Calculated properties

crystal	case	method	remark	transition level above valence band of monolayer WSe2 (-1/-2) [eV]
tungsten vacancy near the interface of amorphous HfO2 on monolayer WSe2	3.2 Å from interface 2 on the monolayer WSe2 side, 6-fold Se-coordinated site	HISS	one site in one model; the carrier is trapped on other atoms nearby; a broken-symmetry spin state; the same calculation in HSE06 missed its lab check	0.73